First-principles data

* a-InZnO (In:Zn = 1:2), O atom (neighbours Zn at 1.94 Å (which has 4 O), Zn at 1.96 Å (3 O), In at 2.26 Å (5 O), In at 2.32 Å (6 O); 2.61 Å from the defect) at an O vacancy holding one H (charge +1; as H on metal; the missing O was bonded to 4 Zn; nearest metals Zn at 1.9 Å, Zn at 1.9 Å, Zn at 2.0 Å, Zn at 2.5 Å and Zn at 3.5 Å): r2SCAN meta-GGA (remark: such values missed their lab check; a learned potential made the glass) oxygen-17 quadrupolar coupling C_Q -1.57 MHz, electric field gradient asymmetry parameter 0.45
* a-GaZnO (Ga:Zn = 5:1), O atom (neighbours Ga at 1.82 Å (which has 4 O), Ga at 1.91 Å (5 O), Ga at 1.95 Å (5 O); 3.56 Å from the defect) at an O vacancy holding one H (charge -1; as H on metal; the missing O was bonded to 3 Ga; nearest metals Ga at 1.8 Å, Ga at 1.8 Å, Ga at 2.5 Å, Ga at 3.4 Å and Ga at 3.7 Å): LAK on r2SCAN geometries (remark: such values missed their lab check; a learned potential made the glass; metals trap two of the electrons) oxygen-17 quadrupolar coupling C_Q 4.78 MHz, electric field gradient asymmetry parameter 0.43
* a-InZnO (In:Zn = 1:5), O atom (bonded to 4 Zn; 4.00 Å from the defect) at interstitial H (charge -1; as H on metal; nearest metals Zn at 1.7 Å, Zn at 1.7 Å, Zn at 1.9 Å, Zn at 3.1 Å and Zn at 3.2 Å): r2SCAN meta-GGA (remark: such values missed their lab check; a learned potential made the glass; usually not the lowest form at this charge) oxygen-17 quadrupolar coupling C_Q 1.17 MHz, electric field gradient asymmetry parameter 0.47
* a-GaZnO (Ga:Zn = 2:1), O atom (bonded to 2 Ga and 1 Zn; 3.52 Å from the defect) at an O vacancy holding one H (charge -1; as H on metal; the missing O was bonded to 2 Ga and 1 Zn; nearest metals Ga at 1.6 Å, Zn at 1.8 Å, Ga at 3.1 Å, Zn at 3.4 Å and Ga at 3.5 Å): r2SCAN meta-GGA (remark: such values missed their lab check; a learned potential made the glass; metals trap two of the electrons) oxygen-17 quadrupolar coupling C_Q 5.73 MHz, electric field gradient asymmetry parameter 0.69
* a-InGaO (In:Ga = 1:1), O atom (bonded to 3 Ga; 1.77 Å from the defect) at interstitial H (charge -1; as a hydroxyl; nearest metals Ga at 2.3 Å, Ga at 2.5 Å, In at 2.6 Å, Ga at 2.6 Å and In at 2.9 Å): LAK on r2SCAN geometries (remark: such values missed their lab check; a learned potential made the glass; metals trap two of the electrons, and in HSE06 such forms are almost never as stable as charge +1; includes a lasting rearrangement of the glass) oxygen-17 quadrupolar coupling C_Q 3.74 MHz
* amorphous In-Ga-Zn oxide (In:Ga:Zn = 1:3:2), O atom (bonded to 1 In, 1 Ga and 1 Zn; 2.77 Å from the defect) at an O vacancy with one H 3.9 Å away (charge -1; as H on metal; the missing O was bonded to 1 Ga and 3 Zn; the metals nearest to the vacant site are Ga at 1.6 Å, Zn at 1.6 Å, Ga at 2.0 Å, Ga at 3.2 Å and Ga at 3.3 Å): r2SCAN meta-GGA (remark: such values missed their lab check; a learned potential made the glass; it may ionize in a larger cell; metals trap two of the electrons, and in HSE06 such forms are almost never as stable as charge +1) oxygen-17 quadrupolar coupling C_Q 4.01 MHz, electric field gradient asymmetry parameter 0.28
* non-crystalline In–Ga–Zn oxide with [In]:[Ga]:[Zn] = 3:2:1, O atom (bonded to 4 In at 2.11 to 2.40 Å), quenched sample no. 7, free of defects: r2SCAN with semicore states (remark: such values missed their lab check; a learned potential made the glass) oxygen-17 quadrupolar coupling C_Q -2.79 MHz
* non-crystalline In–Ga–Zn oxide with [In]:[Ga]:[Zn] = 5:1:6, O atom (bonded to 2 In and 2 Zn at 2.06 to 2.20 Å), quenched sample no. 5, free of defects: r2SCAN with semicore states (remark: such values missed their lab check; a learned potential made the glass) oxygen-17 quadrupolar coupling C_Q 4.96 MHz
* a-GaZnO (Ga:Zn = 1:1), O atom (bonded to 1 Ga and 2 Zn; 3.99 Å from the defect) at an O vacancy holding one H (charge +1; as H on metal; the missing O was bonded to 2 Ga and 1 Zn; nearest metals Ga at 1.8 Å, Ga at 1.9 Å, Zn at 2.6 Å, Zn at 2.9 Å and Ga at 3.3 Å): LAK on r2SCAN geometries (remark: such values missed their lab check; a learned potential made the glass) oxygen-17 quadrupolar coupling C_Q 4.55 MHz
* a-InGaO (In:Ga = 3:1), O atom (bonded to 3 In; to 2 In and 1 Ga without the defect; 3.06 Å from the defect) at interstitial H (charge +1; as a hydroxyl; nearest metals In at 2.4 Å, In at 2.6 Å, Ga at 2.8 Å, In at 2.8 Å and In at 3.0 Å): HSE06 on r2SCAN geometries (remark: such values missed their lab check; a learned potential made the glass; includes a lasting rearrangement of the glass) oxygen-17 quadrupolar coupling C_Q 5.17 MHz
* amorphous Ga2O3 (a-Ga2O3), O atom (bonded to 3 Ga; 3.85 Å from the defect) at an O vacancy holding two H (charge 0; as two H on metals; the missing O was bonded to 3 Ga; nearest metals Ga at 1.8 Å, Ga at 1.9 Å, Ga at 2.0 Å, Ga at 2.8 Å and Ga at 3.2 Å): r2SCAN meta-GGA (remark: such values missed their lab check; a learned potential made the glass) oxygen-17 quadrupolar coupling C_Q 4.56 MHz, electric field gradient asymmetry parameter 0.53
* a-InGaO (In:Ga = 2:1), O atom (bonded to 2 In and 1 Ga; to 3 In and 1 Ga without the defect; 2.98 Å from the defect) at interstitial H (charge -1; as a hydroxyl; nearest metals In at 2.8 Å, In at 2.8 Å, In at 3.0 Å, In at 3.0 Å and In at 3.2 Å): r2SCAN meta-GGA (remark: such values missed their lab check; a learned potential made the glass; metals trap two of the electrons, and in HSE06 such forms are almost never as stable as charge +1; includes a lasting rearrangement of the glass) oxygen-17 quadrupolar coupling C_Q 5.72 MHz, electric field gradient asymmetry parameter 0.40
* amorphous In-Ga oxide (In:Ga = 1:2), O atom (bonded to 1 In and 2 Ga; 2.81 Å from the defect) at interstitial H (charge -1; as a hydroxyl; nearest metals In at 2.5 Å, In at 2.5 Å, Ga at 2.5 Å, Ga at 2.6 Å and In at 2.6 Å): HSE06 on r2SCAN geometries (remark: such values missed their lab check; a learned potential made the glass; metals trap two of the electrons, and in HSE06 such forms are almost never as stable as charge +1) oxygen-17 quadrupolar coupling C_Q 4.80 MHz
* non-crystalline In–Ga–Zn oxide with [In]:[Ga]:[Zn] = 2:3:1, O atom (bonded to 4 In; 2.75 Å from the defect) at an O vacancy holding one H (charge +1; as H on metal; the missing O was bonded to 1 In and 2 Ga; nearest metals Ga at 1.6 Å, In at 2.5 Å, Ga at 2.8 Å, Ga at 2.8 Å and In at 3.2 Å): LAK on r2SCAN geometries (remark: such values missed their lab check; a learned potential made the glass; includes a lasting rearrangement of the glass) oxygen-17 quadrupolar coupling C_Q 1.39 MHz
* amorphous In-Ga-Zn oxide (In:Ga:Zn = 1:4:1), O atom (bonded to 1 In, 1 Ga and 1 Zn; 3.59 Å from the defect) at an O vacancy holding one H (charge -1; as H on metal; the missing O was bonded to 1 In, 1 Ga and 1 Zn; nearest metals Ga at 1.5 Å, In at 1.8 Å, Zn at 2.3 Å, In at 3.4 Å and Ga at 3.6 Å): r2SCAN meta-GGA (remark: such values missed their lab check; a learned potential made the glass; metals trap two of the electrons, and in HSE06 such forms are almost never as stable as charge +1) oxygen-17 quadrupolar coupling C_Q 5.05 MHz, electric field gradient asymmetry parameter 0.44
* a-InGaO (In:Ga = 1:5), O atom (bonded to 2 In and 2 Ga at 1.91 to 2.43 Å), quenched sample no. 8, free of defects: r2SCAN with semicore states (remark: such values missed their lab check; a learned potential made the glass) oxygen-17 quadrupolar coupling C_Q -3.04 MHz